r2SCAN run on Ti6CuSe2 [P-62m] (remark: metallic, and in good metals electrons carry most of the heat) finished: Pugh's ductility index (B/G) = 1.90, v_l = 6.31 km/s, transverse speed of sound = 3.51 km/s, average sound velocity = 3.91 km/s, Debye temperature T_D = 465 K, minimum lattice thermal conductivity = 1.2 W m-1 K-1
r2SCAN run on ordered BaIn2.5Ga1.5 [P-4m2] finished: reflectivity (450 nm) = 64 %, reflectivity (550 nm) = 59 %, reflectivity (633 nm) = 58 %, reflectivity (650 nm) = 59 %